Calculated properties

We ran r2SCAN meta-GGA on C_i in monoclinic HfO2 (space group #14) (uncharged) (remark: its structure depends on the supercell's size) and found that its shortest C–O interatomic distance is 1.38 Å, its bond-stretching force constant k between C and its nearest O neighbor is 20.9 eV/Å², its C–O distance to the 2nd nearest O atom is 2.14 Å, its C–O stretching force constant for the 2nd nearest O atom is -0.3 eV/Å², its separation between carbon and its 3rd closest neighbouring oxygen atom is 2.16 Å and its C–O stretching force constant for the 3rd nearest O atom is -0.2 eV/Å².